DFT results

| Crystal | Symmetry | Method | Cell volume per atom [Å³/atom] |
|---|---|---|---|
| Ag4CsSe3 | No. 123 | PET-OMAD-S (machine-learned potential) | 24.4 |